At the r2SCAN+rVV10 level, a 2D slab of InCrS₃ (indium chromium sulfide) (space group #36) (1 ML) shows an ionization energy of 6.58 eV.